Computed values

| formula | symmetry | case | functional | result |
|---|---|---|---|---|
| Pt3Cu2Ge | Cmmm | using the Ni3Cu2Ge cell parameters | DFT (PBEsol) | lowest optical phonon at the zone centre (negative if imaginary) 109.3 cm⁻¹ |
| Ta3RuN4 | P-6m2 | - | PET-MAD-S 1.6 (machine-learned potential) | lowest optical phonon at the zone centre (negative if imaginary) -256.1 cm⁻¹ |
| BeHgS2 | P-4m2 | - | PET-MAD-S 1.6+D3(BJ) (machine-learned potential) | lowest optical phonon at the zone centre (negative if imaginary) 63.60 cm⁻¹ |
| TeSe2 | C2/m | under uniaxial strain of +2% in the [001] direction | optB88-vdW | lowest optical phonon at the zone centre (negative if imaginary) -68.63 cm⁻¹ |
| ZrNiCuSi2 | I-4m2 | - | HISS | lowest optical phonon at the zone centre (negative if imaginary) 169.5 cm⁻¹ |
| ZrTaSeTe3 | P3m1 | under biaxial strain of +0.5% in the (0001) plane | r²SCAN+D3(BJ) | lowest optical phonon at the zone centre (negative if imaginary) 23.74 cm⁻¹ |
| LiTlS | P3m1 | +3.38% shear, axes [0001] and [1-100] | r²SCAN+D4 | lowest optical phonon at the zone centre (negative if imaginary) 101.2 cm⁻¹; mean electronic relative permittivity 6.225; long-wavelength refractive index (mean over directions) 2.495 |
| K2CdGeO4 | I-4 | - | SevenNet-l3i5 (machine-learned potential) | lowest optical phonon at the zone centre (negative if imaginary) 70.10 cm⁻¹ |
| Ba2SrNa | F-43m | - | DFT (PBEsol) | lowest optical phonon at the zone centre (negative if imaginary) 63.69 cm⁻¹ |
| Zr3GeO8 | Pmmm | - | r²SCAN+D3(BJ) | lowest optical phonon at the zone centre (negative if imaginary) 66.92 cm⁻¹; mean electronic relative permittivity 4.684; long-wavelength refractive index (mean over directions) 2.164 |
| MgLa2HfO6 | R-3 | - | HSEsol | lowest optical phonon at the zone centre (negative if imaginary) -57.05 cm⁻¹ |
| BNbO4 | F-43m | under biaxial strain of +1% in the (001) plane | r2SCAN meta-GGA | lowest optical phonon at the zone centre (negative if imaginary) 29.48 cm⁻¹; mean electronic relative permittivity 2.699; long-wavelength refractive index (mean over directions) 1.643; birefringence (extraordinary less ordinary index) -0.017 |